{"formula": "orthorhombic germanium monoselenide", "case": "sheet, 4-layer stack", "xc": "rev-vdW-DF2", "remark": "doubtful", "cleaving energy [J/m2]": 0.45}
{"formula": "Te11Se", "sg": "C2", "xc": "DFT (LDA)", "remark": "doubtful: it includes the strain energy of another functional's geometry", "formation energy [eV per atom]": 0.01}